First-principles data

Crystal  Symmetry  Case  Functional  Theoretical band gap [eV]  experimental value
α-cristobalite-like carbon dioxide  -  -  HSE03  8.60  -
InAlSSe  P3m1  -  PBE0@PBE  2.60  -
AgCuIn₄ intermetallic  #97  (100) surface, 6.8 Å film  DFT-r2SCAN  0.00  -
CGe₂Si₂Sn (100)  #44  5.8 Å film  DFT-PBE  0.00  -
rock-salt sodium hydride (110)  -  8.5 Å film  r2SCAN+D3(BJ)  3.23  -
tetragonal hafnium oxide  -  -  DFT-HSE06  6.18  HfO2 (amorphous): band gap = 5.7 eV (electron energy loss spectroscopy)
Sn4S3Se3Te2  Pm  -  DFT-HSE06  0.00  -
ordered Mg₀.₅Zn₀.₅In₂S₄  #216  -  DFT-HSE06  2.38  -
Al₆As₅P  #6  -  RPBE  1.42  -
Al₂O₃ (alumina)  -  thin film exposing the (0001) face, about 11 Å thick, with Y for the outermost Al  DFT-PBEsol  0.68  -
AgK₃O₈Se₂  #164  -  DFT-r2SCAN  2.56  -
ilmenite-type zinc metatitanate  -  -  DFT-r2SCAN  3.50  band gap = 3.1 eV
PdNi  C2/m  (100) surface, 17.1 Å film  DFT-PBEsol  0.00  -
orthorhombic indium monosulfide (001)  #58  5.9 Å film  HSE06@PBE  1.38  bulk InS (orthorhombic, Pnnm): band gap = 1.9 eV
Cs₂NaScF₆ (cesium sodium scandium fluoride)  #225  -  rSCAN  7.84  -
chalcopyrite As₂BeSi (110)  -  3.8 Å film  WC  1.28  -